{"compound": "iridium(III) fluoride", "space_group": "R-3c", "method": "rev-vdW-DF2", "highest phonon wavenumber, LO-TO splitting not included [1/cm]": 550, "zero-point energy [eV per atom]": 0.058, "molar vibrational entropy at 298 K (per mole of formula units) [J/(mol K)]": 88.7}